Simulation summary

- Ca2TiNbO6 (P4/mmm): r2SCAN density of states within about 0.2 eV of the Fermi level 0.199 states/eV per atom
- perovskite-type Rh3ScB: PBEsol density of states within about 0.2 eV of the Fermi level 0.639 states/eV per atom